Calculated properties

| Formula | Functional | Remark | Result |
|---|---|---|---|
| Hf2Si on α-Ga2O3(0001) | r²SCAN with HSE06 band edges | this method failed its lab check | electron barrier -0.43 eV; hole barrier 5.05 eV |
| amorphous AlN on monolayer MoS2 | r²SCAN with hybrid band edges | a learned potential made the glass; this method failed its lab check | electron barrier 1.31 eV; hole barrier 0.24 eV |
| interface between La0.6Mg0.4O1.3 and 4H-SiC | r²SCAN with hybrid band edges | a learned potential made the glass; this method failed a lab check: barrier for electrons | electron barrier 0.122 eV |
| Rh(001) in contact with NaCl(110) | r²SCAN+rVV10 with HSE06 band edges | - | electron barrier 2.64 eV |
| CdSe(000-1)/TaN interface | r²SCAN with HSE06 band edges | this method failed a lab check: a barrier's change between two contacts on one III–V crystal; this method failed a lab check: a barrier's change between two nitrides or other such compounds on Si or Ge | electron barrier -0.11 eV; hole barrier 1.53 eV |
| orthorhombic V3B4(001) on cubic CoO(100) | r²SCAN+rVV10 with HSE06 band edges | this method failed a lab check: a barrier's change between two metals on one substrate | electron barrier 1.97 eV; hole barrier 1.64 eV |
| InP(001)/Ni2Ge interface | r²SCAN with HSE06 band edges | this method failed a lab check: a barrier's change between two contacts on one III–V crystal; this method failed a lab check: a barrier's change between two nitrides or other such compounds on Si or Ge | electron barrier 0.44 eV; hole barrier 0.90 eV |
| interface between Dy0.8Si0.2O1.6 and GaN | r²SCAN with hybrid band edges | a learned potential made the glass; this method failed a lab check: barrier for electrons; 4f levels left out | electron barrier 2.078 eV |
| SiGe(110)/Ca5Si3 interface | r²SCAN with HSE06 band edges | - | electron barrier 0.74 eV; hole barrier 0.29 eV |
| interface between La0.8Ta0.2O1.7 and 4H-SiC | r²SCAN with hybrid band edges | a learned potential made the glass; this method failed a lab check: barrier for electrons | electron barrier 0.454 eV |
| Au(111) on CaTiO3(100) (orthorhombic perovskite structure) | r²SCAN+rVV10 with HSE06 band edges | - | electron barrier 0.81 eV |
| GaN(10-10)/LuSi interface | r²SCAN with HSE06 band edges | this method failed its lab check | electron barrier 0.73 eV; hole barrier 2.42 eV |
| tetragonal Zr2Si(001) on cubic Ag2O(100) | r²SCAN+rVV10 with HSE06 band edges | this method failed a lab check: a barrier's change between two metals on one substrate | electron barrier -0.09 eV; hole barrier 1.12 eV |
| Au(001) on In2O3(11−20) (corundum structure) | r²SCAN+rVV10 with HSE06 band edges | - | electron barrier -0.09 eV |
| CdS(10-10)/Mg2Cu interface | r²SCAN with HSE06 band edges | this method failed its lab check | electron barrier -0.17 eV; hole barrier 2.33 eV |
| hexagonal C(0001) on cubic NbRuSb(110) | r²SCAN+rVV10 with HSE06 band edges | this method failed a lab check: a barrier's change between two metals on one substrate | electron barrier 0.59 eV; hole barrier 0.40 eV |